Q: What does DD-r²SCANH give for HfZrSn2S8 [C2/m, monoclinic]?
A: The calculated smallest direct gap is 1.431 eV.

Q: What does hybrid DFT (HSE06) give for PbCdTe2 [P3m1]?
A: The calculated band gap is 1.1 eV.